Calculated properties

Formula; Symmetry; Case; Functional; Remark; Average electron effective mass [m0]; experiment
monoclinic GaAl2P2As; Cm; -; PBEsol+D3; doubtful; 0.32; -
tetragonal ordered Ga0.5Al0.5P; P-4m2; ε_biax = +3.6% in the (110) plane; DFT (LDA); -; 0.33; -
CuAu-ordered GaAs0.5P0.5; P-4m2; -; DFT (r2SCAN); -; 0.16; -
cubic ZnSe; -; -; DFT-PBE; -; 0.09; electron mass = 0.14 m_e (zincblende, 300 K)
BN; P-6m2; -4.5% biaxial strain in the (0001) plane, other dimensions held; optB88-vdW; -; 0.73; -
zinc-blende ZnS; F-43m; at 2.5 GPa; DFT-PBE; -; 0.18; ZnS (cubic, F-43m) at ambient pressure: electron mass = 0.34 m_e
CaMgGe2O6; R-3; -; DFT-PBE; -; 0.41; -
zinc-blende InP; F-43m; +2.4% uniaxial strain along [111]; DFT-PBEsol; -; 0.04; unstrained InP (zincblende, F-43m): electron mass = 0.077 m_e (300 K)
monoclinic SrCaCd4P4; C2/m; -; DFT-PBEsol; -; 0.10; -
rhombohedral Pb3CdTe4; R-3m; -; DFT-PBEsol; doubtful: the gap is so narrow that the bands may be inverted; 0.13; -
zinc-blende CdS; F-43m; -; DFT (LDA); -; 0.10; CdS (wurtzite, P63mc): electron mass = 0.205 m_e (single crystal, exciton magneto-absorption)
half-Heusler TiNiGe; -; -; DFT (LDA); -; 0.88; -
rock-salt CaS; -; -; PBE+D4; -; 0.42; -
tetragonal YGaN2; P-4m2; ε_biax = -2% in the (001) plane; DFT-PBE; -; 0.22; -
cubic Na4HI3; Pm-3m; -; DFT-PBE; doubtful; 0.44; -
trigonal Al3PAs2; P3m1; +2% equibiaxial strain in (10-10), other strain components zero; DFT (LDA); doubtful; 0.33; -
galena (PbS); -; -; TASK; -; 0.21; electron mass = 0.1 m_e
rhombohedral CaZnC2O6; R-3; -; DFT-PBE; -; 1.00; -
tetragonal ordered AlP0.5Sb0.5; P-4m2; 1 GPa; PBE+D3; doubtful; 0.21; -
Li4HCl3; Pm-3m; -; r2SCAN+rVV10; -; 0.52; -
Sc3AlN4; I4/mmm; -; LAK; doubtful; 0.30; -
CdZnTe2; P3m1; on the lattice of HgZnTe2; DFT (LDA); -; 0.07; -
rhombohedral NaN3; -; 5 GPa; mBJ; -; 1.62; -
Ga2S3; R-3c; -; DFT-PBEsol; -; 0.08; -